Simulation summary

YPd2Al3 [P6/mmm], +1.5% biaxial strain in the (10-10) plane / r2SCAN+SOC / average DOS within approximately ±0.2 eV of the Fermi level: 0.394 states/eV per atom / energy relative to the unstrained structure: 6.111 meV atom⁻¹ / avg. in-plane stress (+ = tension): 3.651 GPa
CaNi2Si [R-3m] / HSE06 / average DOS within approximately ±0.2 eV of the Fermi level: 0.399 states/eV per atom / average Fermi velocity: 7.084 10⁵ m/s